Simulation summary

Task: estimate the RPBE//rev-vdW-DF2 result for CO-precovered Rh(111) (4.0 CO per nm²) with adsorbed RhCl(PF3) (1.01 nm² of surface per periodic cell) (remark: the same calculation in rev-vdW-DF2 missed its lab check on clean surfaces).
Answer: formation energy (reference states: Rh(s), HCl(g), HF(g), PH3(g), H2(g)) -1.42 eV and change in E_ads with respect to the pristine surface (positive = less strongly bound) 0.42 eV

Q: What does HISS give for Si on the Zr site in monoclinic zirconia (total spin moment of 1 μB in the +1 charge state and 0 μB in the 0 charge state, with a metastable structure in the +1 charge state) (remark: such barriers missed their lab check, and real ones can be far lower)?
A: The classical activation energy for electron capture at charge +1, from the CC diagram is 1.63 eV and the Marcus electron-capture barrier, q = +1 is 1.99 eV.

Task: estimate the LAK on r2SCAN geometries result for an In atom (neighbours O at 1.99, 2.02, 2.15 and 2.24 Å; nearest metal Ga at 2.90 Å; 2.22 Å from the defect) at an O vacancy (charge +2; the missing O was bonded to 2 In and 1 Ga; nearest metals In at 2.2 Å, Ga at 2.3 Å, Zn at 2.8 Å and In at 3.3 Å) in InGaZnO4 (amorphous, low density, 4.75 g/cm³) (remark: such values missed their lab check, which had only other elements; a learned potential made the glass; includes a lasting rearrangement of the glass).
Answer: C_Q(¹¹⁵In) 594 MHz and quadrupolar asymmetry 0.83

Q: What does ωB97X-D3(BJ) give for the product complex of the gas-phase protolysis CoCp2 + HCOOH → Co(HCOO)Cp + CpH (multiplicity = 2)?
A: The H–C separation for the bond created by the reaction is 1.10 Å and the H-C Mayer bond order (bond formed by the reaction) is 0.92.